First-principles data

| Compound | Space group | Case | Method | Remark | Result | expt. |
|---|---|---|---|---|---|---|
| tetragonal Hf2CoGe2 (100) surface | No. 127 | t_film = 12.4 Å | HSEsol | - | average DOS within approximately ±0.2 eV of the Fermi level 0.239 states/eV per atom | - |
| tetragonal TiAg2Al9 | No. 123 | Ga_{Al} center (site 4 of 4), doped with 2.78% gallium | DFT-HSE06 | - | average DOS within approximately ±0.4 eV of the Fermi level 0.339 states/eV per atom | - |
| Cu2GeSSe2 | Cmc21 | (100) surface, 5.8 Å film | r²SCAN+rVV10 | - | ionisation energy 5.25 eV | - |
| orthorhombic Sr2MgGa3Sn4 | No. 21 | - | DFT-r2SCAN | - | unit-cell edge length a 6.888 Å; lattice constant b 7.211 Å; c lattice constant 10.80 Å | - |
| SiO2 | I-42d | Li substituting for Si, 25% Li | DFT (LDA) | - | total magnetic moment per cell 3 μ_B; highest spin moment of any atom 0.426 μ_B | - |
| tetragonal CrSi (chromium monosilicide) | No. 129 | (100) facet, t_film = 10.5 Å | r²SCAN+SOC | doubtful | surface energy σ 2.15 J m⁻² | - |
| Ta2Co3Sn | - | (10-10) film, about 13 Å thick (on the ordered crystal's own axes), with Ir for the outermost Co | vdW-DF3-opt2 | - | WF 5.00 eV | - |
| orthorhombic NbO2 (niobium dioxide) | No. 63 | - | PBEsol+DMFT | - | calculated energy gap 0.00 eV | NbO2 (I41/a): band gap = 0.88 eV |
| rhombohedral LiFePb2O6 | No. 146 | neutral Vac_{Pb} center (site 2 of 2), supercell size: 40 atoms, reference: pure elements | DFT-PBEsol | - | defect formation energy 3.50 eV | - |
| monoclinic CuZrF6 (copper(II) hexafluorozirconate) | No. 12 | (001) facet, t_film = 12.4 Å | PBEsol+U | - | ionisation energy 8.98 eV | - |
| orthorhombic MnAl6 | - | Au_{Mn} center, substitution level 1/4 | DFT-PBEsol | - | energy of substitution 0.94 eV | - |
| monoclinic PtCu2Al | No. 12 | - | DFT-HSE06 | doubtful: it includes the strain energy of another functional's geometry | formation energy per atom -0.52 eV/atom | - |
| rhombohedral In2CrAlO6 | No. 146 | Hg_{Al} center, substitution level 1/4 | vdW-DF2 | - | total magnetic moment per cell 11 μ_B; highest spin moment of any atom 2.756 μ_B | - |
| ZrTe2 | R-3m | sheet, 4 layers | HSEsol+SOC | - | calculated energy gap 0.00 eV | - |
| Fe7Pt3Ni2 | P2/m | W substituting for Fe (site 4 of 5), 1 in 14 | DFT-PBEsol | - | energy of substitution -0.08 eV | - |
| fergusonite YNbO4 | C2/c | V substituting for Y, 1 in 8 | DFT-r2SCAN | - | total magnetic moment per cell 2 μ_B; highest spin moment of any atom 1.718 μ_B | - |
| orthorhombic Ti2Ru | No. 63 | - | r²SCAN-L | doubtful: it includes the strain energy of another functional's geometry | formation energy per atom -0.54 eV/atom | - |
| Ba5Ag2Sn | Fmmm | neutral Ag interstitial, 32-atom cell, from the pure elements | DFT-PBEsol | - | defect formation energy 0.55 eV | - |
| hexagonal Cu3Sn2Bi | No. 194 | Ge_{Sn} center, substitution level 1/12 | DFT (LDA) | doubtful: it includes the strain energy of another functional's geometry | energy of substitution 0.34 eV | - |
| hexagonal Sc2SbTe | No. 194 | - | HSE12s | - | calculated energy gap 0.00 eV | - |
| trigonal Pd2PTe3 | No. 164 | - | DFT-HSE06 | - | average DOS within approximately ±0.4 eV of the Fermi level 0.338 states/eV per atom | - |
| orthorhombic Pt4Pd3 (010) surface | No. 71 | t_film = 7.8 Å | MACE-MPA-0 (machine-learned potential) | - | surface energy σ 1.84 J m⁻² | - |
| ZnBr2 | - | neutral Zn vacancy in a sheet, 36-atom cell | DFT (LDA) | - | ionisation energy 6.50 eV | - |
| orthorhombic HfNb2Ge (001) surface | No. 63 | t_film = 6.1 Å | DFT-r2SCAN | - | average nearest-neighbor distance 2.731 Å; film thickness measured between the outermost atomic centers 4.140 Å; separation of the closest pair of atoms 2.665 Å | - |
| MoVS3Te | P-6m2 | neutral S vacancy (site 3 of 3), 36-atom cell | r²SCAN+D3(BJ) | - | average outward displacement of the defect's nearest neighbors 0.350 Å; displacement d_max of the most displaced host atom 1.398 Å | - |
| orthorhombic ordered InP0.75Sb0.25 | No. 25 | Fe_{In} center (next to 2 P and 2 Sb), substitution level 1/16 | DFT-HSE06 | - | calculated widest DOS gap near the Fermi level E_F 0.370 eV; calculated HOMO-LUMO gap 0.370 eV; total magnetic moment per cell 3 μ_B; highest spin moment of any atom 3.257 μ_B | - |
| tetragonal SrIr2In2 | No. 129 | - | PET-MAD-S 1.6 (machine-learned potential) | - | volume 22.7 Å^3/atom | - |
| orthorhombic Cs2PdSb2 (010) surface | No. 63 | t_film = 22.6 Å | DFT-PBEsol | - | E_vac − E_CBM 1.71 eV | - |
| tetragonal IrIn2 (101) surface | No. 140 | t_film = 12.8 Å | GAM | - | WF 4.21 eV | - |
| monoclinic Sn2PN3 | No. 4 | - | DFT-r2SCAN | - | average N nearest-neighbor distance 1.542 Å; average P nearest-neighbor distance 1.711 Å | - |
| Ba2CrO3F | P4/nmm | (100) surface, 7.9 Å film | HISS | - | E_vac − E_CBM 1.01 eV | - |
| monoclinic CsKO | No. 12 | neutral K_{i} center, simulation box of 36 atoms | PBE0 | - | highest spin moment of any atom 0.015 μ_B | - |